First-principles data

Task: estimate the r2SCAN result for the 72 Ga atoms in Ga$_2$O$_3$ with an amorphous structure (undefected host, quenched structure no. 7) (remark: not checked against measurements; a learned potential made the glass).
Answer: standard deviation over atoms of the initial-state Ga 1s shift 0.27 eV, lowest initial-state Ga 1s binding-energy shift (relative to their mean) -0.61 eV and highest initial-state Ga 1s binding-energy shift (relative to their mean) 0.65 eV